First-principles data

| Formula | System | Theory | Remark | Result |
|---|---|---|---|---|
| H loss from cyclo[C(CH2CH3)CH2CH2CH2CH]* to the surface, giving cyclo[C(CH2CH3)CH2CH2CHCH]* + H*, on Ru(10-11) | - | RPBE//rev-vdW-DF2 | not checked against measurements | ΔE_rxn (species adsorbed separately) -0.47 eV |
| bare Mo(110) surface | reaction SiMe3(NHSiMe3) → SiMe3* + NHSiMe3* (SiMe3(NHSiMe3) = hexamethyldisilazane), 1.12 nm² cell | RPBE//r2SCAN+rVV10 | not checked against measurements | E(adsorbed products) − E(separated reactants) -0.07 eV |